| Formula | Symmetry | Case | Method | Relaxation volume in a 216-site supercell [Å^3] | Nearest defect atom–W distance [Å] | Bader charge of the Zr defect atom [e] |
|---|---|---|---|---|---|---|
| W | Im-3m | substitutional Zr (ZrW) | DFT (r2SCAN) | 4.4 | 2.79 | 1.30 |